Computed values

At the DFT-r2SCAN level, Ru substituting for Al at the Σ5 (310)[001] symmetric tilt grain boundary in θ-CuAl2 (substituting on the most compressed Al site, one solute atom per 0.91 nm²) (remark: not checked against measurements) shows a segregation energy from a substitutional site in bulk CuAl2 (negative if bound) of -0.43 eV.